First-principles data

a-InGaZnO (In:Ga:Zn = 2:3:1), O atom (bonded to 3 In and 1 Ga; 3.68 Å from the defect) at interstitial H (charge -1; as H on metal; nearest metals Ga at 1.9 Å, In at 1.9 Å, Ga at 3.0 Å, Ga at 3.2 Å and Ga at 3.3 Å) by r2SCAN meta-GGA (remark: not checked against measurements; a learned potential made the glass; usually not the lowest form at this charge; without the cell's charged background, about 0.2 eV higher per unit of positive charge; with the core hole its sign may differ) -> initial-state O 1s core-level binding energy shift relative to the O average in the defect-free film -0.50 eV, initial-state chemical shift of the O 1s XPS binding energy from the same atom's defect-free value -0.11 eV